Computed values

Within LDA, a bilayer of SnSSe (Se-Sn-S from the bottom) on SnSSe (S-Sn-Se from the bottom) in AbC BcA stacking (sites labeled bottom to top, uppercase for anions and lowercase for cations) (remark: not checked against measurements) is found to have an E_VBM − E_vac (top side) of -6.369 eV and a conduction-band minimum (CBM) measured from the upper-surface vacuum level of -5.875 eV.
SiH₂Cl₂(ads) → SiH₂Cl(ads) + Cl(ads) over Cl-precovered (6.9 per nm²) Ni/Si-terminated NiSi(111) (in-plane cell area 1.16 nm²) was studied in r2SCAN+rVV10//rev-vdW-DF2 (remark: not checked against measurements; the layer rearranges into a higher form than its reference, and a lower one may exist), where its ΔE_rxn (species adsorbed separately) equals -0.12 eV.
Within DD-PBE0 on HSE06 geometries, F on O's site next to N on O's site in ZrSiO4 [I41/amd] (charge +1, spin 1/2, about Cs symmetry, nucleus: Zr with 6 O at 2.07 to 2.25 Å, 1 N at 2.22 Å and 1 F at 2.61 Å, 2.22 Å from the atom with the most spin) (remark: the isotropic part lacks core polarization) is found to have an axial hyperfine parameter b of ⁹¹Zr (defined by A∥ = a + 2b) of 1.08 MHz.
Within HSE06 on r2SCAN geometries, an O atom (bonded to 3 In and 1 Zn; 3.68 Å from the defect) at an O vacancy with one H 2.5 Å away (charge -1; as H on metal; the missing O was bonded to 4 In; the metals nearest to the vacant site are In at 1.6 Å, In at 1.9 Å, In at 2.4 Å, In at 2.6 Å and Zn at 3.6 Å) in amorphous oxide of In and Zn in the atomic ratio 2:1 (remark: such values missed their lab check; a learned potential made the glass; it may ionize in a larger cell; metals trap two of the electrons, and in HSE06 such forms are almost never as stable as charge +1) is found to have a ¹⁷O C_Q of 2.09 MHz.
A surface N atom (bonded to 3 Al, and to W of the adsorbate; 0.1 Å above the adsorbate-free surface's top heavy atom; one of 2 alike) beside reacted W(NtBu)2(NMe2)2 (split into C10H24N3W (on Al and N) and C2H6N (on Al)) on pristine AlN(101̄0) (surface concentration Γ = 0.59 nm⁻²) was studied in r2SCAN+rVV10 (remark: other products may be lower), where its minimum bond distance r_min(N–Al) equals 1.89 Å, its maximum bond distance r_max(N–Al) equals 1.97 Å and its surface–adsorbate N–W bond length equals 2.13 Å.
the reaction NH₃* + Br* → NH₂* + HBr* on the W(110) surface was studied in optB88-vdW//rev-vdW-DF2 (remark: not checked against measurements), where its ΔE_rxn (species adsorbed separately) equals 1.60 eV.
Within r²SCAN, an In atom (bonded to 5 O; 3.65 Å from the defect) at an O vacancy with one H 2.1 Å away (charge -1; as H on metal; the missing O was bonded to 3 In; the metals nearest to the vacant site are In at 1.6 Å, In at 1.8 Å, In at 2.1 Å, In at 3.6 Å and In at 3.8 Å) in amorphous In2O3 (remark: not checked against measurements; a learned potential made the glass; it may ionize in a larger cell; metals trap two of the electrons, and in HSE06 such forms are almost never as stable as charge +1; without the cell's charged background, about 0.2 eV higher per unit of positive charge; with the core hole its sign may differ) is found to have an initial-state chemical shift of the In 1s binding energy from its mean in the defect-free film of -0.12 eV and an initial-state ΔBE(In 1s) vs. the same atom without the defect of 0.01 eV.
The reaction Si-C + H2S → Si-SH + H-C of one molecule with one Si-C bond in Si₄₀C₄₄H₆₀ model of a-SiC:H at 42 at% H (at one 1.9 Å bond picked for a low transition state, with the attacked Si bonded to 4 C, and the leaving C to 4 Si at angles of 84°, 104° and 136° to the bond, with the molecule beside it, before it reacts) was studied in r2SCAN+rVV10 (remark: the glass is a bond-switching model), where its QTAIM charge of the attacked Si center equals 2.77 e, its AIM charge on the departing carbon atom equals -2.69 e, its Bader charge q of the S from the incoming molecule equals 0.01 e and its transferred-H Bader charge equals -0.02 e.
Within r2SCAN ΔSCF on r2SCAN+rVV10 geometries, a C atom (in C12H31MoN4; bonded to 3 H and N; C-N 1.47 Å; one of 2 alike) of reacted Mo(NtBu)2(NMe2)2 (turned into C12H31MoN4 (with H from the slab, on O)) on Si(100)-2×1 surface saturated with H–Si–Si–OH dimers, all oriented the same way within a row (surface concentration Γ = 0.42 nm⁻²) (remark: its lab check passed, but had no case like this; the surface is metastable, as it has a lower form; other products may be lower) is found to have a C 1s core-level binding energy (CLBE, from the surface's pre-adsorption vacuum level, aligned to one measured peak) of 289.94 eV.
Within HSE06, the Sc-F pair (Sc(Si)–F(C)) in 4H-SiC [P6₃mc] (4H polytype, charge -1, spin 1/2, on the hexagonal site of Si and the quasi-cubic site of C, about Cs symmetry, nucleus: Si with 4 C at 1.84 to 1.89 Å, 5.16 Å from the atom with the most spin, mean of 2 alike) (remark: the isotropic part lacks core polarization) is found to have a weakest principal silicon-29 hyperfine coupling of -7.84 MHz, a median-magnitude eigenvalue of A(²⁹Si) of -8.01 MHz and a largest-magnitude principal value of the ²⁹Si hyperfine tensor of -10.9 MHz.
Within PBEsol ΔSCF on r2SCAN+rVV10 geometries, a Zn atom (bonded to 2 C, and to O of the surface) of intact adsorbed ZnEt2 on hydroxylated MgO(111), with 13.1 bridging OH per nm² (coverage 1.09 per nm²) (remark: its lab check passed, but had no case like this; its calibration, in a metal, may not carry over) is found to have a Zn 2p3/2 core-level binding energy (CLBE, from the surface's pre-adsorption vacuum level, aligned to one measured peak) of 1024.65 eV.
Within ωB97M-V/SMD//B3LYP-D4, hydrolytic cleavage of the Si-O linkage of Si(CH₂SiH₃)(OH)₂-OSiH₃ by water, assisted by H₃PO₄(aq) (cluster model, low-k film or silane monolayer) (with 3 extra explicit water molecules and 1 M etchant, via an associative route) (remark: this method missed its lab check; the change with temperature is unreliable) is found to have a Gibbs free energy of activation ΔG‡ at 80 °C for the greatest climb from the reactants or any previously reached minimum of 107.6 kJ/mol, a log10 of the reaction rate per bond in 1/s from the Eyring equation at 80 °C with 1 M etchant of -3.1, a Gibbs free energy of activation ΔG‡ at 160 °C for the greatest climb from the reactants or any previously reached minimum of 125.9 kJ/mol and a log10 of the reaction rate per bond in 1/s from the Eyring equation at 160 °C with 1 M etchant of -2.2.